With RPBE, we obtain for the Σ3 (11-1)/(-1-15)[1-10] asymmetric tilt grain boundary in fcc Al (remark: the same calculation in r2SCAN missed its lab check) an interfacial energy of the grain boundary of 0.377 J/m². With RPBE, we obtain for the Σ3 (110)/(114)[1-10] asymmetric tilt grain boundary in fcc Cu (remark: the same calculation in r2SCAN missed its lab check) an interfacial energy of the grain boundary of 0.384 J/m². Calculations on the [001] symmetric tilt GB Σ13(510) of bcc-Fe with RPBE (remark: the same calculation in r2SCAN missed its lab check) yield an interfacial energy of the grain boundary of 1.334 J/m². Calculations on the Σ17 (223)[1-10] symmetric tilt grain boundary in diamond-cubic Ge with HSE06 (remark: not checked against measurements; a lower structure may exist; may depend on the cell's size) yield an interfacial energy of the grain boundary of 0.391 J/m².